With B3LYP-D4/C-PCM, we obtain for the third TS of HF₂⁻-induced Si–N bond scission in aqueous Si(NHSiH₃)F₂-NHSiH₃ (a molecular model of silicon nitride) (3 further explicit waters, etchant at 1 mol/L, associative path; at this point: Si-F forms) a Si-N distance (bond to the leaving group) of 1.724 Å, a magnitude of the imaginary frequency of 85 cm-1, a Si-F distance (forming bond) of 2.750 Å and an angle between the forming bond and the bond to the leaving group of 176 degrees. Calculations on the first transition state in the aqueous cleavage of the Si-N bond of Si(OSi(OH)3)(OH)2-NHSiH3 (a cluster model of nitride with silica on it) by HF (3 further explicit waters, etchant at 1 mol/L, associative path; at this point: Si-F forms) with B3LYP-D4/C-PCM yield a Si-N distance (bond to the leaving group) of 1.871 Å, a magnitude of the imaginary frequency of 165 cm-1, a Si-F distance (forming bond) of 2.395 Å and an angle between the forming bond and the bond to the leaving group of 179 degrees. With B3LYP-D4/C-PCM, we obtain for the fourth intermediate in the aqueous cleavage of the Si-N bond of Si(NH2)3-N(SiH3)2 (a cluster model of silicon nitride) by HF (3 further explicit waters, etchant at 1 mol/L, associative path; at this point: adduct) a Si-N distance (bond to the leaving group) of 2.103 Å. Calculations on the second transition state in the aqueous cleavage of the Si-N bond of Si(OSiH3)2(OH)-NHSiH3 (a cluster model of silicon oxynitride) by F⁻ (3 further explicit waters, etchant at 1 mol/L, associative path; at this point: H transfer) with B3LYP-D4/C-PCM yield a Si-N distance (bond to the leaving group) of 1.911 Å and a magnitude of the imaginary frequency of 963 cm-1. Calculations on the sixth transition state in the aqueous cleavage of the Si-N bond of Si(NH2)3-NHSi(NH2)3 (a cluster model of silicon nitride) by acid hydrolysis with H3O⁺ (3 further explicit waters, etchant at 1 mol/L, associative path; at this point: Si-N breaks) with B3LYP-D4/C-PCM yield a Si-N distance (bond to the leaving group) of 2.931 Å and a magnitude of the imaginary frequency of 63 cm-1. Calculations on the third TS of HF₂⁻-induced Si–N bond scission in aqueous Si(OH)₃-NHSiH₃ (a molecular model of silicon nitride) (3 further explicit waters, etchant at 1 mol/L, associative path; at this point: Si-N breaks) with B3LYP-D4/C-PCM yield a Si-N distance (bond to the leaving group) of 2.800 Å and a magnitude of the imaginary frequency of 77 cm-1. Calculations on the second intermediate in the aqueous cleavage of the Si-N bond of Si(NH2)3-NHSi(OH)3 (a cluster model of silicon nitride) by HF with H3O⁺ (3 further explicit waters, etchant at 1 mol/L, its parts already together, associative path; at this point: adduct) with B3LYP-D4/C-PCM yield a Si-N distance (bond to the leaving group) of 1.791 Å. Calculations on the silicon nitride cluster model Si(NH₂)₂F-NHSiH₃ in the second intermediate state of its Si–N bond-breaking reaction with HCl in water (3 further explicit waters, etchant at 1 mol/L, its parts already together, associative path; at this point: adduct) with B3LYP-D4/C-PCM yield a Si-N distance (bond to the leaving group) of 1.729 Å, a Si-O distance (new bond) of 1.707 Å and an angle between the new bond and the bond to the leaving group of 119 degrees. Calculations on the fourth transition state in the aqueous cleavage of the Si-N bond of Si(NH2)2F-NHSiH3 (a cluster model of silicon nitride) by H3PO4 with H3O⁺ (3 further explicit waters, etchant at 1 mol/L, its parts already together, associative path; at this point: H transfer) with B3LYP-D4/C-PCM yield a Si-N distance (bond to the leaving group) of 1.845 Å and a magnitude of the imaginary frequency of 359 cm-1. Calculations on the transition state of the gas-phase silylation Ru(Me-amd)2(CO)2 + Si2H6 → Ru(Me-amd)(SiH3)(CO)2 + SiH3N(C(CH3)(NCH3))(CH3) (singlet path; Me-amd: N,N'-dimethylacetamidinate) with ωB97X-D3(BJ) yield a Si-N distance (forming bond) of 2.14 Å and a Si-N Mayer bond order (forming bond) of 0.35. With B3LYP-D4/C-PCM, we obtain for the fifth transition state in the aqueous cleavage of the Si-N bond of Si(NH2)2F-NHSiH3 (a cluster model of silicon nitride) by acid hydrolysis with H3O⁺ (2 further explicit waters, etchant at 1 mol/L, associative path; at this point: Si-N breaks) a Si-N distance (bond to the leaving group) of 2.931 Å and a magnitude of the imaginary frequency of 49 cm-1. With B3LYP-D4/C-PCM, we obtain for transition state 3 for aqueous-phase rupture of the Si–N bond by HF in a Si(OH)₃-NHSiF₃ cluster representing silicon nitride (3 further explicit waters, etchant at 1 mol/L, associative path; at this point: Si-N breaks) a Si-N distance (bond to the leaving group) of 2.294 Å and a magnitude of the imaginary frequency of 102 cm-1. Calculations on the third transition state in the aqueous cleavage of the Si-N bond of SiH2(NH2)-NHSiH3 (a cluster model of hydrogen-rich nitride or polysilazane) by HF2⁻ (3 further explicit waters, etchant at 1 mol/L, associative path; at this point: H transfer) with B3LYP-D4/C-PCM yield a Si-N distance (bond to the leaving group) of 1.934 Å and a magnitude of the imaginary frequency of 1057 cm-1. With B3LYP-D4/C-PCM, we obtain for the second intermediate (IM2) in the aqueous-phase, H₃PO₄-promoted hydrolysis of the Si-N bond of silicon nitride modeled as the cluster Si(NH₂)₂F-NHSiH₃ (3 further explicit waters, etchant at 1 mol/L, associative path; at this point: adduct) a Si-N distance (bond to the leaving group) of 1.710 Å, a Si-O distance (new bond) of 1.658 Å and an angle between the new bond and the bond to the leaving group of 123 degrees. Calculations on the second intermediate in the aqueous cleavage of the Si-N bond of Si(OH)2-NH in the ring Si(OH)2NH(SiH2NH)3 (a cluster model of silicon nitride) by water (helped by H3PO4) (3 further explicit waters, etchant at 1 mol/L, associative path; at this point: adduct) with B3LYP-D4/C-PCM yield a Si-N distance (bond to the leaving group) of 2.042 Å. Calculations on the first intermediate in the aqueous cleavage of the Si-N bond of Si(OSi(OH)3)(OH)2-NHSiH3 (a cluster model of nitride with silica on it) by water (3 further explicit waters, in pure water, associative path; at this point: adduct) with B3LYP-D4/C-PCM yield a Si-N distance (bond to the leaving group) of 1.952 Å.